Calculations on sillimanite (Al2SiO5) [Pnma] with DFT (r2SCAN) yield an average vibrational frequency of the aluminum atoms of 449 1/cm, an average vibrational frequency of the silicon atoms of 607 1/cm and an average vibrational frequency of the oxygen atoms of 539 1/cm.
With r2SCAN+rVV10, we obtain for Bi3ScS6 [No. 11] an average vibrational frequency of the bismuth atoms of 79 1/cm, an average vibrational frequency of the scandium atoms of 162 1/cm and an average vibrational frequency of the sulfur atoms of 213 1/cm.
With DFT (r2SCAN), we obtain for antiperovskite Dy3InN an average vibrational frequency of the dysprosium atoms of 108 1/cm, an average vibrational frequency of the indium atoms of 106 1/cm and an average vibrational frequency of the nitrogen atoms of 407 1/cm.
With DFT (r2SCAN), we obtain for Ag2Pt3O8 [C2/m] an average phonon frequency ⟨ω⟩ of 346 1/cm, a θ_D (from mean phonon frequency) of 664 K, a widest phononic band gap of 70 1/cm, a phonon zero-point energy E_ZP of 64.4 meV/atom and an isochoric specific heat capacity (298 K) of 0.268 kJ/(kg K).
With DFT (r2SCAN), we obtain for BiRuO4 [No. 15] an average vibrational frequency of the bismuth atoms of 102 1/cm, an average vibrational frequency of the ruthenium atoms of 250 1/cm and an average vibrational frequency of the oxygen atoms of 418 1/cm.
With DFT (r2SCAN), we obtain for LaMg2VN4 [No. 31] an average vibrational frequency of the lanthanum atoms of 123 1/cm, an average vibrational frequency of the magnesium atoms of 313 1/cm, an average vibrational frequency of the vanadium atoms of 385 1/cm and an average vibrational frequency of the nitrogen atoms of 492 1/cm.
With DFT (r2SCAN), we obtain for Na6CoS4 [No. 186] an average vibrational frequency of the sodium atoms of 161 1/cm, an average vibrational frequency of the cobalt atoms of 173 1/cm and an average vibrational frequency of the sulfur atoms of 199 1/cm.
Calculations on TiFe6Ge6 [No. 191] with DFT (r2SCAN) yield an average phonon frequency ⟨ω⟩ of 197 1/cm, a θ_D (from mean phonon frequency) of 378 K, a widest phononic band gap of 0 1/cm, a phonon zero-point energy E_ZP of 36.6 meV/atom and an isochoric specific heat capacity (298 K) of 0.365 kJ/(kg K).
Calculations on garnet-type Na3Li3Cr2F12 with r2SCAN+U yield an average vibrational frequency of the sodium atoms of 173 1/cm, an average vibrational frequency of the lithium atoms of 459 1/cm, an average vibrational frequency of the chromium atoms of 344 1/cm and an average vibrational frequency of the fluorine atoms of 297 1/cm.
With DFT (r2SCAN), we obtain for Zn3BeSe4 [No. 121] an average vibrational frequency of the zinc atoms of 149 1/cm, an average vibrational frequency of the beryllium atoms of 443 1/cm and an average vibrational frequency of the selenium atoms of 164 1/cm.
With DFT (r2SCAN), we obtain for Na2SrMg(PO4)2 [No. 15] an average vibrational frequency of the sodium atoms of 182 1/cm, an average vibrational frequency of the strontium atoms of 126 1/cm, an average vibrational frequency of the magnesium atoms of 331 1/cm, an average vibrational frequency of the phosphorus atoms of 652 1/cm and an average vibrational frequency of the oxygen atoms of 491 1/cm.
Calculations on AgZn2GaTe4 [No. 121] with r2SCAN+rVV10 yield an average vibrational frequency of the silver atoms of 86 1/cm, an average vibrational frequency of the zinc atoms of 135 1/cm, an average vibrational frequency of the gallium atoms of 165 1/cm and an average vibrational frequency of the tellurium atoms of 116 1/cm.
Calculations on Ba3PtS2 [Immm] with r2SCAN+rVV10 yield an average vibrational frequency of the barium atoms of 86 1/cm, an average vibrational frequency of the platinum atoms of 58 1/cm and an average vibrational frequency of the sulfur atoms of 178 1/cm.
Calculations on CuMnSbS4 [No. 74] with DFT (r2SCAN) yield an average vibrational frequency of the copper atoms of 118 1/cm, an average vibrational frequency of the manganese atoms of 165 1/cm, an average vibrational frequency of the antimony atoms of 126 1/cm and an average vibrational frequency of the sulfur atoms of 223 1/cm.
With DFT (r2SCAN), we obtain for Cs2S2O3·H2O [C2/m] an average vibrational frequency of the cesium atoms of 60 1/cm, an average vibrational frequency of the hydrogen atoms of 1642 1/cm, an average vibrational frequency of the sulfur atoms of 417 1/cm and an average vibrational frequency of the oxygen atoms of 425 1/cm.
With DFT (r2SCAN), we obtain for Cu2GeSe3 [No. 9] an average vibrational frequency of the copper atoms of 122 1/cm, an average vibrational frequency of the germanium atoms of 181 1/cm and an average vibrational frequency of the selenium atoms of 156 1/cm.